First-principles data

Q: What does HSE06-D3(BJ)//r²SCAN+rVV10 give for the etch step (*Si)2(*SiH)SiBr + H2O(g) → (*Si)2SiBr(OH) + *SiH2 (H2O breaking the Si-Si dimer bond) on hydrogen-passivated Si(100)-2×1 surface with one hydrogen atom on each dimer atom (1.18 nm² cell) (remark: r2SCAN+rVV10 missed its lab check on barriers)?
A: The E_act (adsorbed reactants → TS) is 1.49 eV, the relative TS energy (separated reactants = 0) is 1.23 eV, the Ea,rev is 1.91 eV and the Ea,overall (largest value of later-state energy minus earlier-state energy) is 1.49 eV.

Task: estimate the HSE06-D3(BJ)//r²SCAN+rVV10 result for the reaction C3H9OSi* + H* → C3H10OSi at a full inhibitor layer of hexamethyldisilazane (bound by SiMe3(NHSiMe3) + H* → SiC3H9* + SiC3H11N; 2.8 per nm²) on amorphous SiO2 with 4.1 OH per nm² (1.45 nm² cell) (remark: r2SCAN+rVV10 missed its lab check on layers' densities and losses; a lower path may exist; an unconfirmed saddle; one patch of a glass that a learned potential made; the slab has a lower form).
Answer: activation barrier 1.59 eV